Re in #194; PBEsol + non-self-consistent spin-orbit coupling on rescaled r2SCAN geometries (remark: not checked against measurements); area-normalized bulk ballistic conductance G_bal/A along [11-20] at room temperature: 0.973 ×10¹⁵ S/m²